Computed values

With DD-PBE0 on HSE06 geometries, we obtain for the Zr–N complex (ZrSi–NO) in alpha-quartz silica (space group P3221) (charge +2, spin 1/2, about C1 symmetry, nucleus: Si with 4 O at 1.58 to 1.74 Å, 2.74 Å from the atom with the most spin) (remark: the isotropic part lacks core polarization) an isotropic hyperfine interaction with the ²⁹Si nucleus of 6.07 MHz and an anisotropic HF interaction constant b for ²⁹Si (defined by A∥ = a + 2b) of -1.11 MHz. Calculations on F on O's site next to Fe on Ga's site in beta-Ga2O3 (space group C2/m) (charge 0, spin 2, on the O site with 3 Ga at a mean 1.91 Å and the Ga site with 6 O at a mean 2.00 Å, about C1 symmetry, nucleus: F with 2 Ga at 1.90 to 2.13 Å and 1 Fe at 2.26 Å, part of the defect, 2.26 Å from the atom with the most spin) with hybrid DFT (HSE06) (remark: in a test radical the isotropic part was over 25% off the all-electron value) yield a smallest-magnitude principal value of the ¹⁹F hyperfine tensor of 46.6 MHz, a ¹⁹F hyperfine A-tensor eigenvalue with the second-largest absolute value of 50.9 MHz, a largest-magnitude ¹⁹F HFC tensor principal component of 86.7 MHz and a core-electron contribution A1c to the ¹⁹F Fermi contact term of -5.13 MHz. Calculations on one impact of a neutral 25 eV Cl atom on bare amorphous InGaZnO4 (incident along the normal, on a line that passes 0.86 Å from O 2.0 Å below the top and 1.02 Å from Zn 2.0 Å below the top, slab at 0 K, depths below the host's highest atom, negative above it) with r²SCAN molecular dynamics (remark: one trajectory, not a mean; a learned potential made the glass) yield a ΔE_pot(t = 32.7 fs) of 6.73 eV, a ΔE_pot(t = 49.4 fs) of 6.12 eV, a ΔE_pot(t = 101.9 fs) of 13.83 eV, a ΔE_pot(t = 143.1 fs) of 14.23 eV, a ΔE_pot(t = 185.1 fs) of 14.54 eV and a ΔE_pot(t = 269.7 fs) of 12.36 eV. Calculations on the vacancy–B complex (VGa–BGa) in gallium nitride (charge -1, C1 symmetry, local vibrational mode: the highest of 6 found about its light atoms) with PBEsol at r²SCAN's lattice yield a harmonic vibrational frequency of 824 1/cm. With hybrid DFT (HSE06), we obtain for the Sn–Mg complex (SnHf–MgHf) in monoclinic hafnium oxide (charge -1, spin 1/2, about C1 symmetry, nucleus: Mg with 6 O at 2.01 to 2.25 Å, part of the defect, 2.17 Å from the atom with the most spin) (remark: this charge is never the stable one) a magnesium-25 quadrupole coupling constant eQV_zz/h of 4.95 MHz, an electric field gradient asymmetry parameter of 0.10, a spin-up minus spin-down electron count in the atom's Voronoi cell of -0.004 electrons, a site-projected net spin of s character (PAW sphere) of -0.001 electrons and a Np↑ − Np↓ in the atom's PAW sphere of -0.001 electrons. With PBEsol on rescaled r²SCAN geometries, we obtain for cleavage along a (0001) plane doped with Ge at Ru sites in ruthenium (space group P63/mmc) (Ge areal density 3.95 nm⁻², i.e. 1 per 4 in-plane primitive cells, uncharged cell, interlayer spacing 2.13 Å at the cut) (remark: not checked against measurements; may be of another magnetic state) a change in rigid work of separation per Ge atom relative to the pure crystal of -1.59 eV, an ideal cleavage strength (rigid separation, estimated at the opening where the r2SCAN stress peaks) of 36.1 GPa and a relative change in cohesive strength vs. the pure crystal (estimated at the r2SCAN peak-stress separation) of -14.3 %. Calculations on the Si–O complex (SiGa–OAs) in gallium arsenide (charge +1, spin 1/2, about C1 symmetry, nucleus: As with 4 Ga at 2.44 to 2.46 Å, 2.46 Å from the atom with the most spin) with hybrid DFT (HSE06) (remark: this charge is never the stable one; the isotropic part lacks core polarization; in a test radical the isotropic part was over 25% off the all-electron value) yield a ⁷⁵As isotropic hyperfine coupling constant a_iso of 83.3 MHz and a ⁷⁵As anisotropic hyperfine constant b (A∥ = a + 2b) of 16.2 MHz. With hybrid DFT (HSE06), we obtain for a vacancy of Zn in ZnTe (space group F-43m) (net spin 1 μB at charge -1 and 0 μB at charge -2) an offset ΔQ of the potential energy curve minima for charge states -1 and -2 of 3.03 amu^½ Å and a ΔR_max between charge states -1 and -2 of 0.13 Å. With ωB97X-D3(BJ), we obtain for the transition state of the gas-phase protolysis NbCp(CO)4 + N2H4 → Nb(NH2NH)(CO)4 + CpH (on the singlet potential energy surface) an interatomic distance R(H-C) of the incipient bond of 1.29 Å and a Mayer bond order between the bond-forming H and C atoms of 0.60. With PBEsol (partly with r²SCAN force constants) + T-matrix and Boltzmann transport, we obtain for substitutional Cd on the Si site (CdSi) in β-silicon nitride (defect charge -2, conc. 1E20 cm-3, w/o free-carrier scattering, directional avg.) (remark: the same calculation in r2SCAN missed its lab check on dopants that give free carriers; the defect's scattering is probably a little low; this method makes the pure crystal's conductivity far too high) a kL (T = 300 K, boundary scattering length 20 nm) of 14.6 W m-1 K-1, a kL (T = 300 K, boundary scattering length 100 nm) of 23.5 W m-1 K-1 and a kL (T = 300 K, boundary scattering length 1000 nm) of 31.9 W m-1 K-1. Calculations on substitutional Pd on the Ti site (PdTi) in rutile titanium dioxide (space group P42/mnm) (spin-polarized, total moment 1 μB at charge state +1 and 0 μB at charge state 0) with DD-r²SCAN (remark: the same atoms are lower as another defect; depends on the cell's size; such values missed their lab check) yield a classical (Franck-Condon) emission energy for radiative electron capture at charge +1 of 2.05 eV. With PBEsol on HSE06 geometries, we obtain for the W–C complex (WHf–CO) in ordered Hf0.5Zr0.5O2 (space group Pc) (polar orthorhombic phase, Hf and Zr in alternate (001) planes, charge +1, spin 1/2, on the O site with 2 Hf and 1 Zr at a mean 2.11 Å, about C1 symmetry, nucleus: Zr with 6 O at 2.03 to 2.26 Å and 1 C at 2.36 Å, 2.36 Å from the atom with the most spin) (remark: not checked against measurements; this charge is never the stable one) a ⁹¹Zr quadrupole coupling constant CQ of -26.7 MHz. Calculations on the reaction Ti-O + NH3 → Ti-NH2 + H-O of one molecule with one Ti-O bond in TiSi2O6 glass (one typical bond, r(Ti–O) = 1.79 Å, CN(attacked Ti) = 4 O, CN(leaving O) = 1 Si + 1 Ti, θ at O = 129° relative to the bond) with transition-state theory on r²SCAN+rVV10 (remark: not checked against measurements; a learned potential made the glass; other bonds change too; may be several orders of magnitude too high; the search is unsure in glasses with a metal; includes the molecule's move from another atom, where it may react more easily; the attacked bond doesn't fully break; no tunnelling or back reaction) yield a log10 of the rate constant in s⁻¹ from the pre-reaction complex at 25 °C of -21.7. Calculations on the gas-phase abstraction Sc(Me-amd)Cp2 + CH3 → Sc(CH3NC(CH2)NCH3)Cp2 + CH4 (Me-amd: N,N'-dimethylacetamidinate) with ωB97M-V//ωB97X-D3(BJ) (remark: this method missed its lab check on activation energies) yield an enthalpy of the doublet transition state relative to the separated reactants at 298 K of 39.9 kJ mol⁻¹. With r²SCAN-D4//ωB97X-D3(BJ), we obtain for the gas-phase dissociative electron attachment e⁻ + ScCl3(PMe3) → ScCl2(PMe3)⁻ + Cl (remark: not checked against measurements) a thermodynamic threshold energy at 0 K of 4.87 eV. With B3LYP-D4/C-PCM, we obtain for the second intermediate in the aqueous cleavage of the Si-O bond of Si(OH)2F-OSi(OH)3 (a cluster model of SiO2) by water (2 further explicit waters, in pure water, associative path; at this point: adduct) a Si(central)–O(leaving) bond length of 1.723 Å. Calculations on interstitial O near the interface of amorphous Al2O3 on amorphous InGaZn4O7 (0.1 Å into the amorphous Al2O3 from interface 1, bonded to 2 O at charge +2, bonded to 2 Al + 3 Zn at charge -2) with hybrid DFT (HSE06) (remark: one site in one model; includes a wider rearrangement of the stack; the defect moves or rebonds away from this site; not converged with the cell's size; this method missed its lab check) yield a 0/-2 CTL referenced to the VBM of amorphous InGaZn4O7 of 1.32 eV, an E_CBM(a-InGaZn4O7) − ε(0/-2) of 1.15 eV, a 0/-2 CTL referenced to the VBM of amorphous Al2O3 of 1.18 eV and an E_CBM(a-Al2O3) − ε(0/-2) of 4.26 eV. With DFT (r2SCAN), we obtain for substitutional In on the Ti site (InTi) in titanium carbide (space group Fm-3m) (remark: not checked against measurements) an In impurity formation energy, referenced to bulk In and bulk Ti of 6.94 eV. Calculations on a regular Hf atom (as a self-trapping site) near the interface of HfO2/SiO2 on Si(110) (d = 0.5 Å into a-SiO2 from the second SiO2–HfO2 interface (#3), 5 O nearest neighbours) with HISS (remark: one site in one model; shallow levels aren't counted) yield a stable charge q for EV ≤ EF ≤ EC of Si of 0.00 e. With hybrid DFT (HSE06), we obtain for Mn at an interstitial site (Mn_{i}) in cubic yttrium oxide (space group Ia-3) (remark: a lower state may be missing; less sure for a partly filled d or f shell; a charge may not be stable; the host's gap may be too narrow; this method missed its lab check) a (+1/0) CTL above the VBM of 4.86 eV, a donor ionization energy (+1/0) of 0.80 eV, an acceptor ionization energy (0/-1) of 5.09 eV and a (0/-1) CTL below the CBM of 0.56 eV. Calculations on an adatom of hydrogen on the CoSi2(110) surface terminated by a mixed cobalt–silicon layer (9.9 H/nm² adlayer (8 per cell), weakest-bound atom in its most stable position, in the presence of the other adatoms) with rev-vdW-DF2 (remark: metastable, as a structure with another adatom moved lies lower) yield a magnitude of the largest host-atom displacement from all H in the simulation cell of 0.14 Å and a lattice distortion energy of the host per cell, induced by all H atoms together of 0.26 eV. With ωB97X-D3(BJ), we obtain for the entrance-channel complex of the gas-phase Hf(CH3O)2(OH)2 + H2O → Hf(CH3O)(OH)3 + CH3OH protolysis (multiplicity: singlet) an entropy with respect to the infinitely separated reactants (298 K, 1 bar) of -162.6 J/(mol K) and a Σq_Hirshfeld (atoms of reactant 1) of -0.16 e. With PBEsol on rescaled r²SCAN geometries, we obtain for N trapped at a vacancy in Au (space group Fm-3m) (N next to 3 Au, including the vacancy's formation, N taken from N2 gas) (remark: not checked against measurements) a solution energy E_sol excluding zero-point energy of 4.01 eV and a dissolution energy with r2SCAN zero-point correction of 4.01 eV. Calculations on the 2nd intermediate of Si-N scission in SiCN wet etching (etchant H3PO4, water solvent, cluster model SiF3-NHCH3) (3 further explicit waters, etchant at 1 mol/L, associative path; at this point: adduct) with B3LYP-D4/C-PCM yield a Si(central)–N(leaving) bond length of 1.923 Å, a new-bond length d(Si–O) of 1.657 Å and an angle of the new bond relative to the bond to the leaving group of 91 °. Calculations on F-43m CdTe containing 9.0×10²⁰ cm⁻³ of Na_Cd defects (6.25% of Cd sites) (neutral dopants in a periodic supercell, lattice constants fixed at the undoped r2SCAN+rVV10 values, without SOC) with HSE06 on r²SCAN geometries (remark: this method missed its lab check) yield a calculated Eg(doped) − Eg(undoped), taken between host-like band edges of 0.113 eV. Calculations on a wurtzite Ga0.67Sc0.33N(0001) film sandwiched between two Ag(111) electrodes under short-circuit boundary conditions (8 cation planes thick, ordered alloy with zigzag chains of the rarer cation, fcc Ag strained to fit the film, abrupt single-domain model, at the interface the polarization points away from) with r²SCAN+rVV10 (remark: not checked against measurements) yield a distance along the interface normal from the film's last cations to the 1st electrode layer of 2.69 Å, a buckling of the interfacial electrode plane of 0.13 Å, a Bader charge summed over the near half of the electrode, per interface area of 2.45 e/nm², an average net Bader charge of the outermost N in the film of -1.54 e and a maximum protrusion of film nitrogen beyond the film's outermost cations of 0.67 Å. Calculations on interstitial Al in Al2Ca (space group Fd-3m) (in an open site, not as a dumbbell, lowest such form found) with PBEsol + dilute-defect thermodynamics (remark: not checked against measurements) yield an effective formation energy at 300 °C in the stoichiometric crystal of 2.98 eV, an E_f^eff (300 °C, 0.2 at.% excess Al) of 2.53 eV and an E_f^eff (300 °C, 0.2 at.% excess Ca) of 3.52 eV. Calculations on substitutional Mn on the Al site at the Σ5(210)[001] symmetric tilt grain boundary of CsCl-type RuAl (solute coverage of 2.51 nm⁻²) with DFT (LDA) yield a μ(Mn solute) of 2.34 Bohr magnetons. Calculations on W at an interstitial site (W_{i}) in α-alumina (space group R-3c) (M_tot = 0 μ_B at q = +6, M_tot = 1 μ_B at q = +5, metastable state at q = +5) with DD-r²SCAN (remark: the same atoms are lower as another defect; one charge is never the lowest (negative U); an unsure charge correction; such values missed their lab check) yield a PL band width W(0 K) for electron capture by the +6 state of 0.78 eV. Calculations on the Sn–Cu complex (SnZn–CuZn) in zinc oxide (charge +2, spin 1/2, about C1 symmetry, nucleus: O with 1 Cu at 1.90 Å and 3 Zn at 1.97 to 2.00 Å, 1.9 Å from the atom with the most spin) with DD-PBE0 on HSE06 geometries yield an isotropic ¹⁷O HFCC of -9.12 MHz, an A_dip(¹⁷O) (A∥ = A_iso + 2A_dip) of -10.2 MHz, an e²qQ/h for ¹⁷O of -1.02 MHz and a spin-up minus spin-down electron count in the atom's Voronoi cell of 0.054 electrons. Calculations on a Zn atom (neighbours O at 1.91, 2.01 and 2.05 Å; H at 1.64 Å; nearest metal Ga at 3.00 Å; 1.64 Å from the defect) at an O vacancy with one H 2.1 Å away (charge -1; as H on metal; the missing O was bonded to 1 In, 1 Ga and 1 Zn; the metals nearest to the vacant site are Zn at 1.5 Å, Ga at 1.6 Å, In at 2.4 Å, Ga at 3.1 Å and Zn at 3.3 Å) in a-InGaZnO (In:Ga:Zn = 1:3:2) with HSE06 on r²SCAN geometries (remark: such values missed their lab check; a learned potential made the glass; the structure isn't a minimum in HSE06; metals trap two of the electrons, and in HSE06 such forms are almost never as stable as charge +1) yield a nuclear quadrupole coupling constant C_Q of ⁶⁷Zn of -24.0 MHz and a quadrupolar asymmetry parameter ηQ of 0.66. Calculations on the O–Ge complex (O_{i}–Ge_{Zr}) in m-zirconia (charge +1, spin 1/2, about C1 symmetry, nucleus: Zr with 8 O at 2.05 to 2.84 Å, 2.84 Å from the atom with the most spin) with hybrid DFT (HSE06) (remark: the isotropic part is numerically unsure by about 3 MHz; the isotropic part lacks core polarization) yield a ⁹¹Zr Fermi contact term A_iso of 3.57 MHz.